Calculated properties

Within PBEsol, MgScZr [I4mm] is found to have a bulk modulus of 61 GPa.
Within HSE06, the (0 1 0) CaP₄Sr₂ surface [Fdd2] (slab thickness = 12.8 Å) is found to have an ionization energy of 3.6 eV.
A slab cut parallel to the (112̄0) plane of GeNi₃Si (film thickness ~8 Å, plane indexed on the ordered lattice, V replacing the outermost Ge atoms) was studied in PBEsol, where its work function equals 5.0 eV.
Within r2SCAN, Ni₄O₈Sr [R3̄m] is found to have a computed gap between filled and empty levels of 0.033 eV.
Within HSE06, ClO₂SbSr [Cmcm] is found to have a computed band gap of 4.2 eV.
Within PBEsol, a neutral vacancy on the nitrogen sublattice (V_N) (site 2 of 2) in C₂N₃Zr₅ [I4/mmm] (cell size N_atoms = 50) is found to have a density of states within about 0.4 eV of the Fermi level of 0.283 states/eV per atom.
Within sX-LDA, ordered Mg₀.₅Hg₀.₅S [Cm] is found to have a computed band gap of 1.7 eV.
Within HSE03, a neutral vacancy on the niobium sublattice (V_Nb) (site 2 of 2) in Nb₂Se₂Te₄W [P3m1] (cell size N_atoms = 36) is found to have a density of states within about 0.4 eV of the Fermi level of 0.381 states/eV per atom.